DFT results

| crystal | case | theory | remark | solute segregation energy to the energetically preferred site from a substitutional site in bulk MoSi2 (negative if bound) [eV] |
|---|---|---|---|---|
| P on the Si site at the (103)[010] symmetric tilt grain boundary in C11b MoSi2 | area per solute atom of 0.99 nm² | r²SCAN | not checked against measurements | -0.04 |